Simulation summary

Formula	Symmetry	System	Method	Result	experiment
RuSr2O2S2	No. 44	+1% biaxial strain in the (001) plane	r²SCAN	longest S–X distance (X = first-shell neighbor) 3.346 angstrom; out-of-plane strain ε_⊥ for the (001) orientation -0.622 %	-
wurtzite AlN	No. 186	-	GW (G0W0 from PBE)	calculated E_g^dir 5.970 eV	band gap 6.02 eV (wurtzite, 298 K)
K4CuAgP2	C2/m	+1.5% biaxial strain in the (100) plane, other dimensions held	PBEsol	calculated E_g^dir 1.199 eV	-
NbTa6C7	No. 71	-	PBEsol	D(E) averaged from about 0.4 eV below to about 0.4 eV above E_F 0.318 states/eV per atom	-